Task: estimate the DFT (PBE) result for TiO2 (P3121) (+1.5% uniaxial strain along [0001]).
Answer: lattice constant a 5.714 Å, lattice constant c 6.414 Å, density 2.193 g/cm³, mean distance to the nearest neighbour 1.822 Å, shortest distance from O to its first shell of neighbours 1.822 Å and longest distance from O to its first shell of neighbours 1.822 Å
Experiment gives unstrained TiO2 (phase not stated) a density of 4.26 g/cm³.

Task: estimate the DFT (PBEsol) result for CdZnW2O8 (P2) (-1.5% biaxial strain in the (100) plane).
Answer: longest distance from O to its first shell of neighbours 2.426 Å and strain normal to the (100) plane 1.618 %